DFT results

Formula; Space group; System; experiment; Method; Remark; Result
wurtzite BP; #186; -; BP (zinc blende, F-43m): band gap = 2.0 eV; HSE06; -; theoretical bandgap energy 1.67 eV
La6Ag5Al; Cmmm; (100) surface, 7.9 Å film; -; r²SCAN; -; "mean nearest-neighbour distance 3.191 Å; film thickness t from the outermost nuclear positions 5.626 Å; minimum distance between any two atoms 3.110 Å"
WNb3Ta4; #123; neutral W vacancy, 32-atom simulation cell, with respect to the elemental phases; -; OFR2; doubtful: it includes the strain energy of another functional's geometry; E_f 3.02 eV
Sn4Ge3C; #8; -; -; PET-OMAD-S (machine-learned potential); -; formation enthalpy 0.31 eV atom⁻¹
HfTi5C2N4; Pmm2; Zr substituting for Ti (site 5 of 5), 1 in 20; -; HSE06; doubtful: it includes the strain energy of another functional's geometry; substitution energy 0.12 eV
CsI2Br; #62; -; -; HSE06; -; theoretical minimum direct band gap 3.056 eV
Cu2NiIr; #99; -; -; PBEsol; -; "elastic stiffness coefficient c13 187.9 GPa; elastic stiffness coefficient c33 244.3 GPa; elastic stiffness coefficient c44 129.8 GPa; Poisson's ratio ν_H in the Hill approximation 0.321; longitudinal sound velocity v_l (polycrystalline) 5.100 km s⁻¹; transverse wave speed c_T in a polycrystalline solid 2.621 km s⁻¹"
CaSnO3; R-3; Ir substituting for Ca, 1 in 8; -; r²SCAN+rVV10; -; substitution energy 9.13 eV